Calculations on ordered Sn0.5Si0.5O2 [P2] (-1.6% biaxial strain in the (100) plane) with PBEsol yield an average volume per atom of 14 Å3/atom.

With optB88-vdW, we obtain for Sr2HfZrO6 [Pmm2] (at 12 GPa) (remark: doubtful) an average volume per atom of 13 Å3/atom.

Calculations on TiSi2C2Sn [P3m1] (at 8 GPa) with PBEsol yield an average volume per atom of 13 Å3/atom.

With BLYP, we obtain for Si2GeO6 [C222] (-1.6% biaxial strain in the (001) plane) a calculated VBM–CBM gap of 4.7 eV.